First-principles data

[r²SCAN] PtAg₂Cu₃ in Pmmm, Zn(Ag), substituted fraction x = 1/12: substitutional energy = -0.97 eV
[HSE06] Ta₆WMo in I4/mmm, (100) slab, 6.9 Å slab: work function φ = 4.89 eV
[TM] Nb₆SnS₈ in P3̄, neutral Oᵢ, 30-atom cell, μi = μi(pure element) (remark: doubtful: it includes the strain energy of another functional's geometry): formation enthalpy = -2.20 eV
[MVS] Y₃Pd₂Sn₃ in P31m, Pt(Pd), substituted fraction x = 1/6: electronic DOS in a window of about ±0.4 eV centered on the Fermi energy = 0.469 states/eV per atom
[r²SCAN+SOC] Y₂Pt₈P in Cm, neutral V(Pt) (site 4 of 5), calculated in a cell of 33 atoms: electronic DOS in a window of about ±0.4 eV centered on the Fermi energy = 0.461 states/eV per atom
[HSE06+D3] MgSn₄ZnO₆ in Cm, sheet, 2-layer: cleavage energy Ecl = 0.30 J/m²
[r²SCAN] TiTe in Pnma, (001) slab, 10.0 Å slab: average nearest-neighbor distance = 2.743 Å, film thickness (nucleus to nucleus) = 9.619 Å, minimum distance between any two atoms = 2.725 Å
[vdW-DF-C09] Fe₂HfSi₂ in Pbcm: electronic DOS in a window of about ±0.4 eV centered on the Fermi energy = 0.645 states/eV per atom, spin polarisation near the Fermi level = -9.11 %, largest single-site spin moment (m_max) = 0.971 μB